{"formula": "TaCo2B3", "sg": "Pnma, orthorhombic", "xc": "r2SCAN", "B_0 [GPa]": 291}
{"formula": "SrPd", "sg": "Cmcm, orthorhombic", "xc": "r2SCAN", "B_0 [GPa]": 43}
{"formula": "Cs3LaV2O8", "sg": "P-3m1, trigonal", "xc": "r2SCAN", "B_0 [GPa]": 43}
{"formula": "Cu7Ge3", "sg": "C2/m, monoclinic", "xc": "r2SCAN", "B_0 [GPa]": 133}
{"formula": "η-carbide W3Mn3C", "xc": "r2SCAN", "B_0 [GPa]": 206}
{"formula": "Nb4VSi3", "sg": "I4/mcm, tetragonal", "xc": "r2SCAN", "B_0 [GPa]": 199}
{"formula": "α-CoV2O6", "sg": "C2/m, monoclinic", "xc": "r2SCAN+U+rVV10", "B_0 [GPa]": 100}
{"formula": "MnCuAs", "sg": "Pnma, orthorhombic", "xc": "r2SCAN", "B_0 [GPa]": 94}
{"formula": "TlCu7Ga8O16", "sg": "P1, triclinic", "xc": "r2SCAN", "B_0 [GPa]": 61}
{"formula": "Y4RuCd", "sg": "F-43m, cubic", "xc": "r2SCAN", "B_0 [GPa]": 61}
{"formula": "Tl3BO3", "sg": "P63/m, hexagonal", "xc": "r2SCAN+rVV10", "B_0 [GPa]": 29}
{"formula": "Ta2Al", "sg": "I4/mcm", "xc": "r2SCAN", "B_0 [GPa]": 190}